With RPA, on RPBE's structures, we obtain for the (10-11) surface of Y2Au2Zn15 in R-3m (sites: 1) an adsorption energy ΔE_ads of O at the random-phase approximation (RPA) level of -1.40 eV.